Calculated properties

According to DFT (r2SCAN), Co₅Fe (P6̄2m) has an interband contribution to ε2 at 0.5 eV of 41, an interband contribution to ε2 at 0.75 eV of 27, an interband contribution to ε2 at 1 eV of 30, an interband contribution to ε2 at 1.25 eV of 25, an interband contribution to ε2 at 1.5 eV of 26 and an interband contribution to ε2 at 2 eV of 33.

At the DFT (r2SCAN) level, ordered Hf₀.₅Ti₀.₅Fe (Fm3̄m) shows an interband contribution to ε2 at 3 eV of 29 and an interband contribution to ε2 at 5 eV of 12.

According to r2SCAN+rVV10, Bi₄Au₂Ni (R3̄m) has an interband contribution to ε2 at 3 eV of 12 and an interband contribution to ε2 at 5 eV of 4.3.

According to DFT (r2SCAN), Ga₄PtNiY₂ (Amm2) has an interband contribution to ε2 at 0.5 eV of 38, an interband contribution to ε2 at 0.75 eV of 25, an interband contribution to ε2 at 1 eV of 20, an interband contribution to ε2 at 1.25 eV of 20, an interband contribution to ε2 at 1.5 eV of 26 and an interband contribution to ε2 at 2 eV of 21.

At the DFT (r2SCAN) level, CuAg5 (C2/m) shows an interband contribution to ε2 at 0.5 eV of 22, an interband contribution to ε2 at 0.75 eV of 4.8, an interband contribution to ε2 at 1 eV of 1.8, an interband contribution to ε2 at 1.25 eV of 0.81, an interband contribution to ε2 at 1.5 eV of 0.44 and an interband contribution to ε2 at 2 eV of 0.48.

According to DFT (r2SCAN), Sn₃CuY₂ (Fmmm) has an interband contribution to ε2 at 0.5 eV of 34, an interband contribution to ε2 at 0.75 eV of 18, an interband contribution to ε2 at 1 eV of 20, an interband contribution to ε2 at 1.25 eV of 26, an interband contribution to ε2 at 1.5 eV of 32 and an interband contribution to ε2 at 2 eV of 26.

At the DFT (r2SCAN) level, Co₃Fe (Imma) shows an interband contribution to ε2 at 3 eV of 19 and an interband contribution to ε2 at 5 eV of 4.5.

According to DFT (r2SCAN), CuPt₃Ca₂Ge₄ (P4̄m2) has an interband contribution to ε2 at 3 eV of 5.4 and an interband contribution to ε2 at 5 eV of 6.3.

According to DFT (r2SCAN), Cu₂Sr₃P₄ (C2/m) has an interband contribution to ε2 at 0.5 eV of 30, an interband contribution to ε2 at 0.75 eV of 25, an interband contribution to ε2 at 1 eV of 19, an interband contribution to ε2 at 1.25 eV of 7.7, an interband contribution to ε2 at 1.5 eV of 5.6 and an interband contribution to ε2 at 2 eV of 9.4.

At the DFT (r2SCAN) level, InCu₂Ca₂ (Immm) shows an interband contribution to ε2 at 0.5 eV of 50, an interband contribution to ε2 at 0.75 eV of 70, an interband contribution to ε2 at 1 eV of 60, an interband contribution to ε2 at 1.25 eV of 38, an interband contribution to ε2 at 1.5 eV of 17 and an interband contribution to ε2 at 2 eV of 8.0.

According to DFT (r2SCAN), Al₆RhLa (P4/mmm) has an interband contribution to ε2 at 0.5 eV of 57, an interband contribution to ε2 at 0.75 eV of 53, an interband contribution to ε2 at 1 eV of 36, an interband contribution to ε2 at 1.25 eV of 26, an interband contribution to ε2 at 1.5 eV of 25 and an interband contribution to ε2 at 2 eV of 21.

At the DFT (r2SCAN) level, Au₆BaSi₂ (P4/mmm) shows an interband contribution to ε2 at 3 eV of 11 and an interband contribution to ε2 at 5 eV of 4.7.

According to DFT (r2SCAN), Pd₅Mn₂Mg (I4/mmm) has an interband contribution to ε2 at 3 eV of 12 and an interband contribution to ε2 at 5 eV of 5.0.

At the DFT (r2SCAN) level, GaPdNiLa (P3̄m1) shows an interband contribution to ε2 at 3 eV of 11 and an interband contribution to ε2 at 5 eV of 6.5.

According to DFT (r2SCAN), In₂Zn₃Au₈ (Cmmm) has an interband contribution to ε2 at 3 eV of 5.8 and an interband contribution to ε2 at 5 eV of 3.9.

According to DFT (r2SCAN), In₂Zn₂Y (I4/mmm) has an interband contribution to ε2 at 0.5 eV of 29, an interband contribution to ε2 at 0.75 eV of 25, an interband contribution to ε2 at 1 eV of 37, an interband contribution to ε2 at 1.25 eV of 32, an interband contribution to ε2 at 1.5 eV of 29 and an interband contribution to ε2 at 2 eV of 29.

According to r2SCAN+rVV10, BiZrCa (P4/nmm) has an interband contribution to ε2 at 0.5 eV of 0.73, an interband contribution to ε2 at 0.75 eV of 4.7, an interband contribution to ε2 at 1 eV of 9.3, an interband contribution to ε2 at 1.25 eV of 14, an interband contribution to ε2 at 1.5 eV of 19 and an interband contribution to ε2 at 2 eV of 8.7.

At the DFT (r2SCAN) level, RuCaSb (P4/nmm) shows an interband contribution to ε2 at 0.5 eV of 7.0, an interband contribution to ε2 at 0.75 eV of 4.3, an interband contribution to ε2 at 1 eV of 18, an interband contribution to ε2 at 1.25 eV of 21, an interband contribution to ε2 at 1.5 eV of 16 and an interband contribution to ε2 at 2 eV of 12.

According to DFT (r2SCAN), Au₂CoLa₄ (C2/m) has an interband contribution to ε2 at 0.5 eV of 88, an interband contribution to ε2 at 0.75 eV of 55, an interband contribution to ε2 at 1 eV of 37, an interband contribution to ε2 at 1.25 eV of 28, an interband contribution to ε2 at 1.5 eV of 22 and an interband contribution to ε2 at 2 eV of 16.

At the DFT (r2SCAN) level, Nb₂CSe (P6₃/mmc) shows an interband contribution to ε2 at 0.5 eV of 40, an interband contribution to ε2 at 0.75 eV of 38, an interband contribution to ε2 at 1 eV of 29, an interband contribution to ε2 at 1.25 eV of 33, an interband contribution to ε2 at 1.5 eV of 33 and an interband contribution to ε2 at 2 eV of 20.

At the DFT (r2SCAN) level, InCrSe2 (R3m) shows an interband contribution to ε2 at 0.5 eV of 1.1, an interband contribution to ε2 at 0.75 eV of 3.8, an interband contribution to ε2 at 1 eV of 5.7, an interband contribution to ε2 at 1.25 eV of 10, an interband contribution to ε2 at 1.5 eV of 12 and an interband contribution to ε2 at 2 eV of 12.

According to DFT (r2SCAN), PtMg₂Sc (F4̄3m) has an interband contribution to ε2 at 0.5 eV of 22, an interband contribution to ε2 at 0.75 eV of 11, an interband contribution to ε2 at 1 eV of 21, an interband contribution to ε2 at 1.25 eV of 28, an interband contribution to ε2 at 1.5 eV of 20 and an interband contribution to ε2 at 2 eV of 9.8.

At the DFT (r2SCAN) level, V₄P₂N (Pbam) shows an interband contribution to ε2 at 0.5 eV of 86, an interband contribution to ε2 at 0.75 eV of 56, an interband contribution to ε2 at 1 eV of 46, an interband contribution to ε2 at 1.25 eV of 39, an interband contribution to ε2 at 1.5 eV of 31 and an interband contribution to ε2 at 2 eV of 26.

According to DFT (r2SCAN), Sc6C2OS3 (C2/m) has an interband contribution to ε2 at 3 eV of 5.9 and an interband contribution to ε2 at 5 eV of 7.1.